DFT results

When TaNbO5 (space group P2/m, No. 10) is calculated with PBEsol, the theoretical band-gap energy is 1.80 eV.